ScZrRhCu (F-43m), at 3 GPa; HSE06 hybrid DFT; calculated energy gap: 0.00 eV